Calculated properties

## tetragonal Sc$_4$BaSi$_3$ [P4/mmm, no. 123], Mn$_{\mathrm{Sc}}$ center, with 25% manganese
rSCAN results
DOS within ~0.4 eV of E$_F$: 0.543 states/eV per atom
spin polarization near E$_F$: -11.59 %
cell spin magnetic moment: 3.286 μB
maximum site-projected spin moment: 4.166 μB

## monoclinic InAl$_2$B$_3$N$_6$ [Cm, no. 8]
MACE-MPA-0 (machine-learned potential) results
enthalpy of formation: -0.78 eV/atom

## cubic Cu$_4$OS (110) surface [P$\bar{4}$3m, no. 215], film 9.6 angstroms in thickness
PBEsol results
surface energy γ: 0.46 J/m²

## monoclinic HfZrO$_4$ (HZO) [P2$_1$/m, no. 11], (010) facet, film 3.6 angstroms in thickness
PBE results
VBM depth below vacuum: 6.21 eV

## triclinic SnCSi$_4$ [P1, no. 1]
PET-OMAD-S (machine-learned potential) results
bulk modulus K: 99 GPa

## orthorhombic Sn$_4$Cu [Ccce, no. 68]
PBE results
remark: doubtful
DOS within ~0.2 eV of E$_F$: 0.432 states/eV per atom

## GeSe (germanium selenide), Te$_{\mathrm{Se}}$ center in a sheet, site fraction 1/18
PBE results
VBM depth below vacuum: 4.50 eV

## orthorhombic AlGaNP [Pmm2, no. 25], S$_{\mathrm{P}}$ center, site fraction 1/8
PBE results
lattice parameter along the a axis: 3.491 Å
lattice constant b: 3.580 Å
length of lattice vector c: 4.961 Å
average of the 4 shortest interatomic distances from the doping site: 2.367 Å
lattice volume change on a per-atom basis: -0.068 %

## trigonal GaLaTe$_3$ [P3m1, no. 156], neutral Te$_{\mathrm{Ga}}$ center, 35 atoms per supercell
PBE+D3(BJ) results
average nearest-neighbor outward relaxation at the defect site: 0.339 Å
maximum displacement of a host atom from its unrelaxed position: 0.399 Å

## rhombohedral Mn$_3$CdLi$_2$O$_8$ [R$\bar{3}$m, no. 166], neutral Mn$_{\mathrm{i}}$ center, 28 atoms per supercell
PBE0 results
remark: doubtful
calculated width of the largest electronic gap close to E$_F$: 2.130 eV

## bcc vanadium (110) surface, film 12.6 angstroms in thickness
MACE-MPA-0 (machine-learned potential) results
surface energy γ: 2.50 J/m²
measured: V (bcc, Im-3m): mean surface energy = 2.5 J/m²

## rhombohedral Zn$_3$Hg$_2$S$_5$ (11$\bar{2}$0) surface [R3m, no. 160], film 7.8 angstroms in thickness
LDA results
remark: doubtful: it includes the strain energy of another functional's geometry
surface energy γ: 0.42 J/m²

## monoclinic Co$_3$TiHfGeSi$_3$ [Pm, no. 6]
LDA results
DOS within ~0.4 eV of E$_F$: 0.684 states/eV per atom

## orthorhombic PbMgS$_2$ (010) surface [Pmmn, no. 59], film 17.1 angstroms in thickness
PBEsol results
VBM depth below vacuum: 4.52 eV

## orthorhombic Al$_2$In$_3$As$_5$ (100) surface [Imm2, no. 44], film 6.3 angstroms in thickness
PBEsol results
VBM depth below vacuum: 5.18 eV

## monoclinic Ge$_2$BiSb$_3$Te$_8$ [Pm, no. 6]
LDA results
remark: doubtful: it includes the strain energy of another functional's geometry
enthalpy of formation: -0.09 eV/atom